Formula  Symmetry  Method  Ag–In nearest-neighbor distance [Å]  First-neighbor distance r(Ag–Ag) [Å]  Sr–Ag nearest-neighbor distance [Å]
Sr3Ag5In6  Pmmn  r2SCAN  2.86  2.94  3.30